Relaxed structures from a DFT study of Ga on P's site at the In core of the 90° Shockley partial in InP (F-43m)

They can include metastable forms and reference structures, such as a clean host or a free molecule. Learned potentials proposed many of the starting structures, and made any amorphous part.

The defect in the dipole's cell (GaIn288P287, charge +1, net moment 1 μB), relaxed in r2SCAN:
576
Lattice="20.4103 -20.5032 0.021 22.9027 20.5032 -0.0398 0 0 16.707" pbc="T T T"
In 25.913 -13.219 0.007
P 11.42 -10.693 0.013
P 18.676 -10.679 0.006
P 25.88 -10.667 0.004
In 21.089 -9.825 0.005
In 28.274 -9.807 0.004
P 21.13 -7.264 0.01
P 28.298 -7.255 0.008
In 8.954 -6.403 0.012
In 16.317 -6.386 0.012
In 23.539 -6.401 0.007
In 30.697 -6.417 0.027
P 30.777 -3.853 0.012
P 37.698 -3.921 -0.003
P 16.443 -3.824 0.031
P 23.679 -3.84 0.005
In 18.893 -2.982 0.017
In 26.084 -2.959 -0.002
P 3.597 -0.443 0.014
In 8.174 0.404 -0.004
In 21.687 0.435 0.01
P 36.892 2.932 -0.012
P 22.045 2.98 0.004
P 15.01 3.116 -0.007
In 17.384 3.914 0.006
In 24.467 3.856 -0.005
P 31.883 6.344 0.034
P 24.588 6.411 -0.003
P 17.442 6.456 0.011
In 34.31 7.23 -0.014
In 19.835 7.288 0
In 27.011 7.252 0
P 12.648 9.824 -0.012
P 19.842 9.838 0.005
P 27.048 9.814 -0.009
In 15.046 10.648 0.036
In 22.237 10.694 -0.011
In 29.47 10.662 0.004
P 29.439 13.226 -0.023
P 22.184 13.251 -0.019
In 17.396 14.035 -0.004
In 24.588 14.099 -0.029
P 19.257 -0.438 0.058
In 31.865 3.768 0.11
P 15.007 13.194 0.091
In 14.504 0.61 0.174
In 33.183 -3.079 0.289
P 33.938 -0.61 0.898
In 11.987 0.675 1.342
P 36.012 -0.625 1.736
In 12.658 -6.311 2.041
P 12.695 -3.737 2
P 30.038 -0.496 2.008
In 25.35 0.441 1.999
In 40.882 0.446 2.025
P 11.453 3.13 1.964
In 13.81 4.011 2.038
In 23.238 17.51 2.04
P 22.888 20.061 2.025
P 17.648 -17.51 2.081
In 20.06 -16.652 2.085
P 19.925 -14.099 2.087
P 27.11 -14.094 2.08
In 15.034 -13.277 2.093
In 22.33 -13.245 2.088
P 15.036 -10.698 2.092
P 22.289 -10.689 2.089
P 29.45 -10.666 2.088
In 31.858 -9.877 2.092
In 10.213 -9.803 2.105
In 17.46 -9.826 2.095
In 24.687 -9.826 2.091
P 17.506 -7.258 2.106
P 24.717 -7.271 2.091
P 31.842 -7.342 2.096
P 10.225 -7.225 2.093
In 19.933 -6.407 2.099
In 27.112 -6.415 2.091
P 27.216 -3.859 2.081
P 5.205 -3.849 2.083
P 20.075 -3.846 2.109
In 36.516 -3.137 2.101
In 7.63 -2.989 2.116
In 22.501 -2.975 2.09
In 29.613 -3.036 2.096
In 15.2 -2.918 2.093
P 22.903 -0.432 2.073
In 4.816 0.418 2.107
P 4.44 2.966 2.065
P 18.466 2.972 2.104
P 25.69 2.984 2.068
In 35.551 3.709 2.075
In 20.867 3.842 2.096
In 28.15 3.811 2.073
In 6.817 3.857 2.056
P 35.512 6.304 2.064
P 20.989 6.401 2.092
P 28.233 6.377 2.081
P 13.852 6.533 2.08
In 30.671 7.215 2.127
In 9.073 7.299 2.05
In 16.261 7.296 2.099
In 23.391 7.268 2.086
P 16.252 9.836 2.119
P 23.426 9.828 2.081
P 30.699 9.793 2.091
In 18.645 10.678 2.096
In 25.837 10.678 2.077
P 18.592 13.228 2.094
P 25.799 13.24 2.063
In 20.979 14.092 2.074
In 28.216 14.091 2.065
P 20.849 16.648 2.052
In 34.224 -6.526 2.226
P 7.268 -0.433 2.195
P 15.663 -0.394 2.241
In 18.096 0.422 2.171
P 33.035 2.878 2.249
P 34.165 -3.989 2.412
In 32.345 0.413 2.646
Ga 11.44 -0.38 3.692
P 39.59 -0.433 4.043
In 28.811 0.424 4.04
In 37.102 0.426 3.985
In 11.422 -2.917 4.134
P 26.42 -0.439 4.135
In 1.177 0.432 4.139
In 8.71 0.515 4.148
P 7.999 3.01 4.138
P 14.875 3.042 4.141
P 36.865 2.967 4.143
In 39.307 3.834 4.122
In 10.336 3.957 4.095
P 10.282 6.495 4.134
P 24.447 16.642 4.132
In 19.648 17.53 4.128
P 21.262 -17.522 4.17
In 23.662 -16.666 4.171
P 16.285 -14.111 4.175
P 23.524 -14.113 4.174
In 25.916 -13.255 4.17
In 18.705 -13.25 4.173
P 11.419 -10.704 4.19
P 18.677 -10.69 4.177
P 25.86 -10.705 4.177
In 28.249 -9.857 4.176
In 13.83 -9.786 4.171
In 21.09 -9.834 4.177
P 21.133 -7.275 4.18
P 28.244 -7.319 4.18
P 13.852 -7.204 4.154
In 30.656 -6.582 4.191
In 8.973 -6.373 4.183
In 16.295 -6.366 4.188
In 23.538 -6.408 4.177
P 30.635 -4.061 4.169
P 23.672 -3.852 4.174
P 37.711 -3.893 4.202
P 8.947 -3.813 4.179
P 16.397 -3.8 4.199
In 3.95 -3.011 4.17
In 18.864 -2.974 4.189
In 26.076 -2.986 4.167
P 3.588 -0.462 4.151
P 19.282 -0.436 4.246
In 21.725 0.429 4.182
In 14.26 0.53 4.233
P 29.347 2.94 4.184
P 22.059 2.976 4.173
In 17.29 3.846 4.179
In 24.48 3.842 4.159
P 31.876 6.336 4.241
P 17.401 6.406 4.19
P 24.596 6.402 4.167
In 34.31 7.215 4.159
In 12.669 7.329 4.173
In 19.8 7.255 4.179
In 27.016 7.251 4.166
P 19.828 9.811 4.18
P 27.053 9.815 4.162
P 12.645 9.862 4.179
In 15.058 10.638 4.216
In 22.224 10.676 4.171
In 29.474 10.67 4.171
P 22.177 13.234 4.161
P 29.456 13.237 4.15
In 17.4 14.056 4.189
In 24.579 14.085 4.152
In 31.846 3.76 4.331
P 15.029 13.174 4.268
In 32.921 -3.117 4.491
P 32.242 -0.63 5.129
P 30.163 -0.629 5.951
P 36.129 -0.499 6.129
P 7.253 -0.416 6.132
In 40.843 0.434 6.136
In 11.44 0.662 6.071
P 12.697 -3.756 6.242
In 29.574 -3.121 6.242
In 7.625 -2.968 6.235
In 4.817 0.419 6.193
In 25.319 0.455 6.249
P 4.448 2.968 6.228
In 28.115 3.842 6.246
In 6.824 3.862 6.221
P 35.562 6.392 6.249
In 9.078 7.3 6.223
P 25.802 13.236 6.24
In 20.981 14.1 6.246
In 28.219 14.089 6.236
P 20.845 16.658 6.22
In 23.235 17.52 6.217
P 22.879 20.071 6.172
P 17.624 -17.518 6.253
In 20.044 -16.663 6.254
P 19.915 -14.107 6.264
P 27.114 -14.089 6.258
In 22.322 -13.254 6.261
In 15.077 -13.232 6.264
P 15.053 -10.666 6.256
P 22.28 -10.696 6.267
P 29.453 -10.661 6.265
In 31.855 -9.853 6.295
In 10.214 -9.808 6.281
In 17.476 -9.816 6.263
In 24.678 -9.835 6.262
P 17.519 -7.256 6.26
P 24.703 -7.281 6.269
P 31.843 -7.317 6.304
P 10.222 -7.229 6.272
In 19.943 -6.406 6.266
In 27.101 -6.442 6.27
In 12.657 -6.332 6.264
P 5.207 -3.852 6.258
P 27.18 -3.89 6.267
P 20.084 -3.85 6.262
In 22.507 -2.981 6.263
In 36.51 -3.044 6.274
In 15.183 -2.902 6.29
P 22.905 -0.44 6.265
In 17.998 0.433 6.293
P 18.456 2.973 6.263
P 25.671 2.996 6.257
P 11.456 3.182 6.254
In 20.867 3.835 6.255
In 35.647 3.835 6.274
In 13.861 3.971 6.261
P 20.99 6.398 6.264
P 28.222 6.399 6.262
P 13.849 6.503 6.261
In 30.657 7.241 6.307
In 16.255 7.289 6.283
In 23.395 7.261 6.255
P 16.251 9.831 6.305
P 23.429 9.823 6.257
P 30.694 9.811 6.267
In 18.647 10.667 6.269
In 25.841 10.673 6.252
P 18.6 13.216 6.267
In 34.237 -6.515 6.372
P 15.495 -0.339 6.358
P 33.223 2.937 6.429
P 34.19 -3.973 6.487
In 33.846 0.463 6.817
P 10.602 -0.474 8.181
In 29.107 0.434 8.194
In 37.371 0.402 8.162
P 21.26 -17.525 8.337
In 23.658 -16.667 8.33
P 23.531 -14.108 8.344
In 25.914 -13.217 8.332
P 25.881 -10.666 8.348
In 28.275 -9.805 8.348
P 13.887 -7.246 8.333
In 16.32 -6.391 8.348
P 8.866 -3.833 8.348
P 16.449 -3.828 8.332
In 3.975 -2.987 8.347
In 11.3 -2.971 8.266
In 26.085 -2.958 8.347
P 39.762 -0.452 8.266
P 3.646 -0.432 8.311
P 19.278 -0.44 8.334
P 26.614 -0.43 8.263
In 1.189 0.426 8.302
In 8.219 0.43 8.317
In 21.704 0.437 8.329
P 36.891 2.933 8.341
P 7.964 2.993 8.322
P 22.05 2.983 8.347
P 29.384 2.971 8.312
In 39.308 3.848 8.315
In 24.471 3.858 8.343
In 10.29 3.982 8.345
P 24.591 6.414 8.349
P 10.256 6.51 8.327
In 34.31 7.23 8.344
P 27.05 9.817 8.345
In 22.241 10.698 8.346
P 29.442 13.232 8.332
P 22.189 13.256 8.337
In 24.594 14.104 8.328
P 24.467 16.664 8.307
In 19.648 17.496 8.316
P 16.289 -14.098 8.356
In 18.708 -13.24 8.354
P 11.42 -10.693 8.375
P 18.675 -10.679 8.356
In 13.843 -9.816 8.354
In 21.089 -9.825 8.354
P 21.13 -7.264 8.359
P 28.298 -7.252 8.359
In 8.955 -6.395 8.356
In 23.539 -6.401 8.357
In 30.697 -6.417 8.381
P 30.777 -3.852 8.366
P 37.699 -3.919 8.352
P 23.679 -3.839 8.354
In 18.899 -2.982 8.352
P 15.011 3.127 8.352
In 17.387 3.918 8.363
P 31.883 6.345 8.391
P 17.447 6.46 8.369
In 12.663 7.301 8.351
In 19.839 7.292 8.356
In 27.013 7.255 8.352
P 12.65 9.834 8.352
P 19.846 9.842 8.361
In 15.049 10.653 8.394
In 29.471 10.666 8.355
P 15.009 13.198 8.447
In 17.398 14.038 8.351
In 31.865 3.768 8.465
In 33.183 -3.078 8.643
In 14.543 0.614 8.569
P 33.936 -0.609 9.254
In 12.076 0.65 9.89
P 36.011 -0.623 10.09
P 12.752 -3.735 10.311
In 25.354 0.444 10.346
P 17.65 -17.51 10.429
In 20.061 -16.651 10.427
P 19.926 -14.097 10.436
P 27.092 -14.061 10.424
In 15.037 -13.277 10.448
In 22.33 -13.243 10.43
P 15.04 -10.699 10.447
P 22.288 -10.686 10.439
P 29.443 -10.643 10.442
In 17.464 -9.825 10.446
In 24.686 -9.825 10.438
P 24.715 -7.268 10.443
P 10.234 -7.198 10.446
In 19.935 -6.404 10.448
In 27.109 -6.41 10.441
In 12.675 -6.321 10.394
P 27.213 -3.854 10.434
P 5.23 -3.83 10.445
In 22.505 -2.971 10.438
In 29.61 -3.033 10.45
In 15.275 -2.945 10.423
P 30.033 -0.493 10.363
P 22.906 -0.427 10.409
In 4.787 0.426 10.436
In 40.888 0.447 10.367
P 4.41 2.971 10.413
P 25.695 2.989 10.418
P 11.449 3.087 10.394
In 35.553 3.709 10.43
In 28.154 3.818 10.426
In 6.764 3.898 10.372
In 20.896 3.855 10.446
In 13.814 3.984 10.412
P 35.515 6.304 10.419
P 21.003 6.412 10.446
P 28.238 6.385 10.434
P 13.85 6.511 10.448
In 9.056 7.328 10.402
In 23.404 7.279 10.441
P 23.437 9.838 10.436
P 30.705 9.807 10.445
In 25.848 10.69 10.432
P 18.592 13.227 10.449
P 25.814 13.253 10.42
In 20.979 14.093 10.427
In 28.231 14.109 10.421
P 20.849 16.649 10.406
In 23.238 17.513 10.393
P 22.898 20.065 10.35
In 31.856 -9.87 10.453
In 10.217 -9.786 10.463
P 17.508 -7.255 10.45
P 31.841 -7.336 10.453
P 20.077 -3.841 10.451
In 36.515 -3.135 10.454
In 7.656 -2.957 10.466
P 7.25 -0.404 10.513
P 15.861 -0.444 10.498
In 18.245 0.431 10.48
P 18.5 2.986 10.451
In 30.675 7.226 10.482
In 16.259 7.288 10.456
P 16.251 9.83 10.476
In 18.644 10.675 10.45
In 34.225 -6.523 10.582
P 33.035 2.878 10.604
P 34.164 -3.987 10.767
In 32.342 0.415 11.001
P 12.252 -0.423 12.247
In 37.107 0.426 12.336
P 39.597 -0.432 12.39
In 28.805 0.427 12.396
P 21.244 -17.522 12.522
In 23.636 -16.654 12.52
P 16.29 -14.111 12.528
P 23.511 -14.105 12.526
In 18.709 -13.247 12.526
In 25.9 -13.244 12.524
P 11.423 -10.696 12.543
P 18.679 -10.685 12.531
P 25.853 -10.695 12.53
In 13.837 -9.785 12.526
In 21.093 -9.831 12.53
In 28.238 -9.841 12.529
P 21.131 -7.27 12.534
P 28.239 -7.306 12.534
P 13.862 -7.199 12.512
In 30.653 -6.576 12.546
In 16.309 -6.374 12.542
In 23.537 -6.405 12.532
In 9.031 -6.28 12.538
P 30.633 -4.056 12.523
P 23.667 -3.846 12.529
P 9.059 -3.668 12.531
In 3.95 -3.007 12.524
In 18.89 -2.97 12.543
In 26.072 -2.982 12.522
In 11.616 -2.921 12.46
P 3.561 -0.46 12.483
P 26.412 -0.434 12.492
In 1.153 0.432 12.481
In 21.768 0.435 12.539
P 29.347 2.943 12.539
P 14.919 2.991 12.488
P 22.08 2.985 12.527
P 36.869 2.967 12.496
P 7.921 3.13 12.492
In 17.318 3.842 12.531
In 39.311 3.833 12.474
In 24.497 3.854 12.513
In 10.301 4 12.469
P 17.407 6.4 12.543
P 24.613 6.416 12.521
P 10.26 6.526 12.484
In 34.312 7.22 12.513
In 12.663 7.322 12.533
In 19.806 7.255 12.533
In 27.032 7.272 12.519
P 19.829 9.811 12.534
P 27.078 9.841 12.516
P 12.643 9.856 12.535
In 22.226 10.678 12.525
In 29.501 10.714 12.524
P 22.178 13.236 12.515
P 29.507 13.296 12.505
In 17.398 14.055 12.542
In 24.581 14.088 12.505
P 24.447 16.645 12.485
In 19.646 17.53 12.48
P 37.709 -3.894 12.555
P 16.424 -3.807 12.555
P 19.335 -0.435 12.601
In 14.688 0.427 12.575
In 8.285 0.618 12.624
P 31.879 6.341 12.594
In 15.055 10.634 12.571
P 15.029 13.171 12.622
In 31.847 3.764 12.685
In 32.92 -3.114 12.845
P 32.24 -0.628 13.483
In 10.951 0.645 14.1
P 30.16 -0.626 14.305
P 36.133 -0.498 14.481
In 40.84 0.433 14.49
P 11.431 3.098 14.545
P 22.876 20.071 14.527
P 17.622 -17.519 14.609
In 20.04 -16.661 14.614
P 19.914 -14.105 14.62
P 27.091 -14.063 14.621
In 22.32 -13.252 14.622
In 15.081 -13.232 14.617
P 15.057 -10.666 14.61
P 22.279 -10.694 14.623
P 29.444 -10.642 14.616
In 10.219 -9.792 14.63
In 17.48 -9.813 14.621
In 24.678 -9.835 14.623
In 31.852 -9.85 14.646
P 24.701 -7.28 14.624
P 10.232 -7.204 14.626
P 17.519 -7.25 14.625
In 19.944 -6.402 14.625
In 27.098 -6.44 14.628
In 12.671 -6.322 14.622
P 5.215 -3.854 14.604
P 27.178 -3.888 14.622
P 20.082 -3.843 14.63
P 12.736 -3.731 14.63
In 29.572 -3.119 14.597
In 7.637 -2.972 14.6
In 22.508 -2.977 14.624
In 36.51 -3.044 14.627
P 7.06 -0.455 14.591
P 22.899 -0.434 14.645
In 4.666 0.431 14.584
In 25.317 0.457 14.614
P 4.401 2.982 14.589
P 18.48 2.979 14.621
P 25.673 2.999 14.616
In 20.887 3.841 14.611
In 28.117 3.847 14.601
In 35.65 3.835 14.626
In 6.765 3.895 14.616
In 13.847 3.89 14.596
P 13.835 6.439 14.602
P 20.998 6.402 14.617
P 28.227 6.406 14.617
P 35.566 6.393 14.601
In 9.057 7.325 14.575
In 16.236 7.264 14.632
In 23.402 7.265 14.607
P 23.434 9.826 14.609
P 30.7 9.824 14.62
In 18.638 10.656 14.621
In 25.846 10.676 14.604
P 18.595 13.207 14.619
P 25.806 13.238 14.591
In 20.975 14.096 14.598
In 28.222 14.089 14.588
P 20.84 16.655 14.572
In 23.228 17.518 14.568
P 31.842 -7.314 14.656
In 34.236 -6.514 14.724
In 15.239 -2.924 14.666
In 18.1 0.435 14.675
In 30.661 7.251 14.659
P 16.242 9.81 14.656
P 34.19 -3.972 14.839
P 15.636 -0.38 14.779
P 33.225 2.938 14.781
In 33.849 0.464 15.168
P 10.522 -0.482 16.324
In 29.106 0.433 16.549
In 37.373 0.401 16.517
In 11.291 -2.949 16.645
P 39.765 -0.452 16.623
P 26.614 -0.431 16.623
In 10.273 3.977 16.629
P 21.251 -17.525 16.7
In 23.648 -16.664 16.713
P 16.289 -14.098 16.711
P 23.528 -14.106 16.708
In 18.708 -13.24 16.711
In 13.843 -9.813 16.705
P 13.884 -7.242 16.691
P 8.864 -3.843 16.707
In 3.966 -2.995 16.695
In 1.154 0.424 16.68
P 7.952 2.975 16.664
P 29.383 2.971 16.666
In 39.308 3.848 16.672
P 10.248 6.506 16.651
In 12.658 7.288 16.683
P 24.458 16.658 16.655
In 19.647 17.495 16.67
